[RPBE at r²SCAN's lattice] 4H-SiC [P63mc], Ti on Si's site next to interstitial O, 4H polytype, charge 0, Cs symmetry (remark: the structure may be metastable in r2SCAN): d(O–C) at the defect = 1.408 Å